Computed values

At the HSE06 ΔSCF on r2SCAN geometries level, a hydrogen–vacancy defect pair (H_i–V_O) in monoclinic HfO2 [P21/c, no. 14] (charge +1, on the O site with 3 Hf at 2.04 to 2.14 Å, atom: Hf with 6 O at 2.03 to 2.18 Å and 1 H at 2.17 Å, 2.1 Å from the defect) (remark: such values missed their lab check, which had only other elements; the H fills the vacancy; the frozen core may make Hf's shifts 10 to 20% too large) shows a Hf 4f XPS chemical shift relative to the defect-free host of 0.43 eV.